DFT results

We ran DFT-HSE06 on Bi2O2S (bismuth oxysulfide) (space group I4/mmm) and found that its calculated E_g^dir is 2.30 eV.
When BaAg2 (space group P6/mmm) is calculated with DFT-r2SCAN, the B_0 is 37 GPa.
We ran DFT-r2SCAN on NbFe4Al8 (space group I4/mmm) and found that its largest atom-resolved magnetic moment is 1.90 Bohr magnetons, its magnetization is 0.44 T and its magnitude of the spin polarisation P at the Fermi energy is 5 %.
When FeBr3 (ferric bromide) (space group P1) is calculated with DFT-PBE, the formation enthalpy is -0.46 eV atom⁻¹. Measurements on FeBr3 (R-3) find a formation enthalpy of -268.2 kJ/mol (298 K).